DFT results

formula & case & theory & remark & result \\
\hline
glassy Al$_{0.45}$La$_{0.32}$Hf$_{0.23}$O$_x$ & - & r²SCAN+rVV10 & a learned potential made the glass & constant-volume specific heat (harmonic approximation, 500 K) 0.464 J/(g K); constant-volume specific heat (harmonic approximation, 600 K) 0.481 J/(g K) \\
amorphous La60Ti25Zr10Si5 oxide & - & r²SCAN+rVV10 & a learned potential made the glass; this method failed its lab check; its conductivities tend to be low & harmonic (Allen-Feldman) thermal conductivity at 600 K 0.872 W/(m K) \\
glassy Hf$_{0.94}$La$_{0.06}$O$_x$ & - & r²SCAN & a learned potential made the glass & static dielectric constant 18.562 \\
amorphous Hf58La28Si8Ba6 oxynitride with 14% N & - & r²SCAN+rVV10 & a learned potential made the glass & mean Z*_Ba 2.82 e; mean Z*_Hf 4.68 e; mean Z*_La 4.22 e; mean Z*_N -2.99 e; mean Z*_O -2.52 e; mean Z*_Si 3.33 e \\
glassy Hf$_{0.7}$Zr$_{0.19}$Nb$_{0.11}$O$_x$ & - & r²SCAN+rVV10 & a learned potential made the glass & mass density 8.16 g/cm^3 \\
melt-quenched amorphous Zr$_{0.62}$Cu$_{0.38}$ & - & r²SCAN & a learned potential made the glass; this method failed its lab check & κ$_e$ + κ$_L$ at 600 K 9.85 W/(m K) \\
glassy hafnium lanthanum aluminum oxynitride (Hf$_{0.5}$La$_{0.34}$Al$_{0.16}$O$_{1.251}$N$_{0.333}$) & - & r²SCAN+rVV10 & a learned potential made the glass & mass density 7.54 g/cm^3 \\
glassy tungsten-oxygen (25 at.% W and 75 at.% O) & H-on-O substitution (HO), average over sites & HSE06 & this method failed its lab check; a learned potential made the glass; only 1 of 6 sites gave a value & effective U for charge state 0 0.40 eV \\